| Compound | Symmetry | System | Functional | Result |
|---|---|---|---|---|
| Ti₃NiS₆ | R3̄ | under uniaxial strain of +3% in the [11̄00] direction, other dimensions fixed | AM05 | density of states within about 0.2 eV of the Fermi energy 0.371 states/eV per atom |
| CoCu₅ | P2/m | - | PBEsol | heat of formation 0.1 eV atom⁻¹ |